First-principles data

| Compound | Symmetry | System | Method | Phonon-limited resistivity at 300 K [μΩ cm] |
|---|---|---|---|---|
| tetragonal CuWTi₂ | P4/mmm | on the lattice of Ti2WAl | DFT-PBEsol | 32.8 |